PBEsol predicts that Fe-site Ru (Ru_Fe) (site 1 of 3) in FeGa (R-3m) (1 out of 13) has a substitution energy of 0.68 eV.

HSE12s gives the (110) facet of RhPdZnAl (P4mm) (6.4-Å-thick slab) a density of states within about 0.2 eV of the Fermi level of 0.301 states/eV per atom.

PBEsol gives Ag5Cu4 (P31m) a density of states within about 0.4 eV of the Fermi level of 0.293 states/eV per atom.

mBEEF predicts that the (110) surface of ScNiSn (F-43m) (8.6 Å film) has a density of states within about 0.2 eV of the Fermi level of 0.666 states/eV per atom.

HSE06 gives the (11-20) facet of Pt2AgB (R3m) (4.5-Å-thick slab) (remark: doubtful: it includes the strain energy of another functional's geometry) a surface energy of 1.38 J/m2.

r²SCAN+D3(BJ) gives Hf4ZrS5Se5 (Cm) a volume of 23.8 Å³/atom.

LDA predicts that the (101) facet of Ba4CaZn (P4/mmm) (8.0-Å-thick slab) has a density of states within about 0.2 eV of the Fermi level of 1.958 states/eV per atom.

vdW-DF3-opt2 gives Ti2Co3NiSi2Ge2 (C2) a theoretical band gap of 0.00 eV.

PET-OMAD-S+D3(BJ) (machine-learned potential) gives BeCd4SSe4 (R3m) a formation energy of -0.51 eV/atom.

HSEsol predicts that the (100) facet of MnAuAg (I4mm) (5.0-Å-thick slab) (remark: doubtful: it includes the strain energy of another functional's geometry) has a surface energy of 1.39 J/m2.

HSE06 gives Ti-site Mn (Mn_Ti) (3-fold site) in WTiC2 (P31m) (1 out of 9) (remark: doubtful: the cell isn't fully relaxed) a density of states within about 0.4 eV of the Fermi level of 0.288 states/eV per atom.

HSE06 predicts that MnPdO4 (C2/m) (remark: not the ground state) has a theoretical widest gap near the Fermi level of 2.671 eV, a theoretical gap between filled and empty levels of 2.671 eV and a largest spin moment on one atom of 2.838 μB.

AM05 gives Pt4NiAl2Co3 (Amm2) (remark: doubtful: it includes the strain energy of another functional's geometry) an energy of mixing from Pt4NiAl5 and Pt4NiCo5 in the Cmmm structure of -39.21 meV/atom.

r²SCAN+rVV10 predicts that a neutral vacancy on the Ge sublattice (V_Ge) in LaAlGeO5 (C2/c) (48-atom cell, chemical potentials of the pure elements) (remark: doubtful: it includes the strain energy of another functional's geometry) has a formation energy of 7.56 eV.

PBEsol predicts that Ag2Cu3In (Cm) has a lowest optical phonon at the zone centre (negative if imaginary) of 65.57 cm⁻¹.

HISS gives the (11-20) facet of Mg2CdZnTe4 (R3m) (9.0-Å-thick slab) an ionization potential of 6.33 eV.

optB86b-vdW gives LaPtCu4 (F-43m) a density of states within about 0.4 eV of the Fermi level of 0.461 states/eV per atom.

r²SCAN+rVV10 predicts that AuSb2S2 (P21/m) has a lattice constant a of 7.469 Å, a lattice constant b of 3.848 Å, a lattice constant c of 8.979 Å, a density of 7.072 g/cm³, a mean distance to the nearest neighbour of 2.516 Å and a β of the conventional cell of 113.3 °.

r2SCAN gives N-site Se (Se_N) in silver tetracyanoborate (AgBC4N4) (P-43m) (1 out of 16) a substitution energy of 2.87 eV.

mBEEF predicts that Hf4TiMoSi4 (P4/m) has a volume of 16.5 Å³/atom.

r²SCAN+rVV10 gives Mo4CP (I422) a density of states within about 0.4 eV of the Fermi level of 0.637 states/eV per atom and an energy of mixing from Mo2P and Mo2C in the I4/mcm structure of 123.1 meV/atom.

PBEsol gives the (100) surface of Zr2FeSi2 (P4/mbm) (9.2 Å film) a density of states within about 0.2 eV of the Fermi level of 0.730 states/eV per atom.

LDA gives NaZn2AlSeS3 (Cm) an electron effective mass of 0.20 m_e.

HSE06 predicts that F-site Br (Br_F) in LiSrCuF6 (P312) (1 out of 18) has a lattice constant a of 5.218 Å, a lattice constant c of 5.298 Å, a mean distance from the doped site to its 2 nearest neighbours of 2.508 Å and a change in volume per atom of 4.681 %.

r2SCAN gives the (11-20) facet of V4InC2Sb (P-6m2) (6.1-Å-thick slab) a density of states within about 0.2 eV of the Fermi level of 0.790 states/eV per atom.

r²SCAN+rVV10 predicts that a neutral vacancy on the Mo sublattice (V_Mo) (site 1 of 2) in TiMo2Se6 (P3m1) (supercell size: 36 atoms) has a mean outward shift of the defect site's first shell of neighbours of 0.004 Å and a largest shift of a host atom of 0.061 Å.

HSE06 predicts that neutral antisite La on the Ag sublattice (La_Ag) in BaLaAgS3 (C2/m) (36-atom cell, chemical potentials of the pure elements) (remark: doubtful: it includes the strain energy of another functional's geometry) has a formation energy of -1.79 eV.

HSE06 gives a neutral vacancy on the Bi sublattice (V_Bi) in Hf3Zr3GaBi2 (P-62m) (supercell size: 27 atoms) a density of states within about 0.4 eV of the Fermi level of 0.466 states/eV per atom.

PBEsol predicts that a neutral Ag interstitial (Ag_i) in Sc2FeAg (P4/mmm) (32-atom cell, chemical potentials of the pure elements) has a formation energy of 2.56 eV.

HSE06 gives MoReS3Te (Pm) a density of states within about 0.4 eV of the Fermi level of 0.311 states/eV per atom.

HSE06 predicts that the (110) facet of MgYNiCu (F-43m) (11.4-Å-thick slab) has a work function of 3.15 eV.

PBEsol gives CoNi3GeSi3 (R3) a lattice constant a of 6.338 Å, a lattice constant c of 7.781 Å, a density of 7.211 g/cm³, a mean distance to the nearest neighbour of 2.348 Å and a mean distance from Ni to its 13 nearest neighbours of 2.568 Å.